DFT results

C4 Mo1 Si3 [P3m1] | DFT-PBEsol | theoretical band gap 0.0 eV
Co1 Ge2 Ru1 V2 [Pmn21], (100) face, 3.8-Å-thick slab | DFT-r2SCAN | theoretical band gap 0.0 eV
rocksalt strontium oxide [Fm-3m] | DFT (LDA) | theoretical band gap 3.1 eV [experiment: band gap = 5.7 eV]
thallium bismuth sulfide [R-3m] | PBE0@PBE | theoretical band gap 1.1 eV [experiment: band gap = 0.4 eV]
Ge1 Sb2 Se1 Te3 [R3m], ultrathin sheet, 2 layers thick | r2SCAN+rVV10 (remark: doubtful: so small a gap may close between the k-points) | theoretical band gap 0.1 eV
Ge1 Sb2 Se2 Te2 [R3m], ultrathin sheet, 2 layers thick | rev-vdW-DF2 (remark: doubtful: the gap is so narrow that the bands may be crossed or inverted) | theoretical band gap 0.0 eV
monoclinic zirconia [P21/c], (001) face, 7.8-Å-thick slab | HSE06@PBE | theoretical band gap 5.8 eV [experiment: bulk ZrO2 (monoclinic, P21/c): band gap = 5.83 eV (direct)]
HfZrSeS5 [Pm], sheet, 1 layer | HSE06@PBE (remark: doubtful: the step to a band edge, which was taken from another method's bands, may not hold here) | theoretical band gap 1.9 eV
Cd2 Hg1 Se1 Te2 [P3m1], (11-20) face, 6.7-Å-thick slab | DFT-PBEsol | theoretical band gap 1.1 eV
Fe1 Ge3 La1 [I4mm] | DFT-PBEsol | theoretical band gap 0.0 eV
B2 Sc1 V1 [Pmn21] | DFT-PBEsol | theoretical band gap 0.0 eV
BaSrZrSnO6 [I4/mmm] | PBE0+D3(BJ) | theoretical band gap 5.0 eV
As2 Ga3 P1 [Imm2] | DFT-r2SCAN | theoretical band gap 1.5 eV
δ-Ni2Al3 [P-3m1] | vdW-DF-C09 | theoretical band gap 0.0 eV
CdZnS2 [R3m], (11-20) surface, 9.9 Å film | HSE06@PBE | theoretical band gap 2.9 eV
ordered InSe0.5S0.5 [R3m], ultrathin sheet, 1 monolayer | DFT-HSE06 | theoretical band gap 2.6 eV